Computed values

Within HSE06 + spin-orbit coupling, electrons in Cd2K2O3 (P2_1/c, monoclinic) is found to have a Seebeck coefficient at 600 K (doping 1e+18 per cm³) of -424 μV/K, a Seebeck coefficient at 600 K (doping 1e+19 per cm³) of -233 μV/K and a Seebeck coefficient at 600 K (doping 1e+20 per cm³) of -82 μV/K.

Electrons in C4H10CuIN2 (C2/m) was studied in HSE06 + spin-orbit coupling, where its Seebeck coefficient at 600 K (doping 1e+18 per cm³) equals -541 μV/K, its Seebeck coefficient at 600 K (doping 1e+19 per cm³) equals -345 μV/K, its Seebeck coefficient at 600 K (doping 1e+20 per cm³) equals -162 μV/K and its Seebeck coefficient at 600 K (doping 1e+21 per cm³) equals -57 μV/K.